With optB88-vdW, we obtain for NNiTi$_{3}$ (Cmcm, No. 63) (remark: doubtful: it includes the strain energy of another functional's geometry) an energy of formation of -1.07 eV/atom.